First-principles data

| crystal | case | functional | remark | core-level O 1s binding-energy shift (relative to its element's mean in the defect-free film, mean over 31 sites) [eV] | core-level O 1s binding-energy shift (relative to its element's mean in the defect-free film, lowest of 31 sites) [eV] | core-level O 1s binding-energy shift (relative to its element's mean in the defect-free film, highest of 31 sites) [eV] | scatter (1σ) of the core-level O 1s binding-energy shift (over 31 sites) [eV] | core-level O 1s binding-energy shift (relative to its element's mean in the defect-free film, mean over the 5 sites where it's bonded to 2 Ga and 1 Zn) [eV] | core-level O 1s binding-energy shift (relative to its element's mean in the defect-free film, mean over the 4 sites where it's bonded to 2 In and 1 Ga) [eV] |
|---|---|---|---|---|---|---|---|---|---|
| underdense amorphous InGaZnO₄ of density 5.53 g/cm³ | O atom (of those within 4 Å) whose 1s level changes most at an O vacancy (charge 0) | HSE06 ΔSCF on r2SCAN geometries | not checked against measurements; a learned potential made the glass; some sites may ionize in a larger cell; some sites include a lasting rearrangement of the glass | -0.12 | -1.20 | 1.27 | 0.58 | 0.13 | -0.31 |